Calculated properties

Calculations on a substitutional S impurity at the As site in As1 In2 Sb1 in I-42d (site fraction 1/8) with HSE06 yield a calculated HOMO-LUMO gap of 0.000 eV. With r²SCAN, we obtain for a substitutional Cu impurity at the Hg site in Cd1 Hg1 Mg1 Te3 in Cm (site fraction 1/6) a ΔE_sub of 0.82 eV. With mBEEF, we obtain for W substituting for Ta in K3ScTa2O9 in P-3m1 (16.7% W) an electronic density of states near the Fermi level (within about 0.4 eV) of 0.520 states/eV per atom. With r²SCAN, we obtain for Al1 In2 P3 in C2221 a lattice constant a of 5.765 Å, a length of lattice vector b of 17.23 Å and a lattice constant c of 5.758 Å. With r2SCAN+rVV10, we obtain for a neutral Co-on-S antisite in Co1 P1 S1 in Pmn21 (cell size N_atoms = 24) a M_tot per cell of 3 μ_B and a maximum local spin moment of 2.086 μ_B. Calculations on Ge3 Hf3 Zr2 in P63/mcm with r²SCAN yield an electronic density of states near the Fermi level (within about 0.4 eV) of 0.470 states/eV per atom. Calculations on Al substituting for Ge (5-fold site) in CaZn4Ge3 in P4/mmm (1 in 12) with HSE06 yield a ΔE_sub of 0.12 eV. With HSE06, we obtain for the (11-20) facet of Ir1 Ni1 Sr1 Zn1 in R3m (6.3 Å thick film) (remark: doubtful: it includes the strain energy of another functional's geometry) a specific surface energy of 1.34 J m-2. With HISS, we obtain for the (10-11) facet of N4 Sc3 Zr2 in R-3m (5.5 Å thick film) (remark: doubtful: it includes the strain energy of another functional's geometry) a specific surface energy of 2.52 J m-2. Calculations on Co6 Fe3 Ge1 Mn2 in Immm with PET-OMat-S (machine-learned potential) yield a Voigt–Reuss–Hill shear modulus of 87.03 GPa, a modulus of elasticity (Hill average) of 223.8 GPa, a maximum phonon frequency at Γ (simulation cell) of 288.5 cm⁻¹, a mixing energy relative to Mn5Co6Ge and Fe5Co6Ge in the Immm structure of -4.879 meV atom⁻¹, a Hill-averaged Poisson ratio of 0.286 and a v_L (polycrystal) of 5.915 km s⁻¹. With HSEsol, we obtain for the (110) surface of ZrTi2Mn in P4/mmm (8.5 Å film) (remark: doubtful: it includes the strain energy of another functional's geometry) a specific surface energy of 2.21 J m-2. With GGA-PBEsol, we obtain for Al2 As1 Sb1 in Cm an electronic density of states near the Fermi level (within about 0.4 eV) of 0.325 states/eV per atom. With PET-MAD-S 1.6 (machine-learned potential), we obtain for the (010) facet of C1 Hf3 N2 Nb1 in Imm2 (9.0 Å thick film) a specific surface energy of 1.78 J m-2. With rVV10, we obtain for a freestanding sheet of Bi1 Sb1 Se3 in Pmn21 (1L nanosheet) (remark: doubtful) a reciprocal of the direction-averaged inverse hole effective mass of 0.603 m_0. With r²SCAN, we obtain for a neutral interstitial H atom in Ag1 Ba6 N1 in R-3 (32-atom supercell, referenced to the pure elements) a defect formation enthalpy ΔH_f of -0.79 eV. With HSE06, we obtain for C3 O8 Si1 in C2 (remark: doubtful: the cell and its end members may not have kept one structure) a mixing energy relative to SiO2 and CO2 in the P1 structure of 27.26 meV atom⁻¹.